[SevenNet-0 (machine-learned potential)] monoclinic NbMoIr2Co4 intermetallic (C2, No. 5), superlattice with 2/2 periodicity: bulk modulus = 206 GPa
[r2SCAN meta-GGA] Nb6AlSb (F4132), 2 + 2 superlattice: volume = 18 Å³/atom